At the r2SCAN+rVV10 level, a surface W atom (bonded to 10 W, and to O of the adsorbate; level with the adsorbate-free surface's top heavy atom; one of 3 alike) beside intact adsorbed OH on bare W(110) (coverage 0.88 per nm²) shows a d_min(W–W) of 2.68 Å, a length of the longest tungsten–tungsten bond of 3.19 Å and an interatomic distance of the W-O bond (substrate to adsorbate) of 2.23 Å.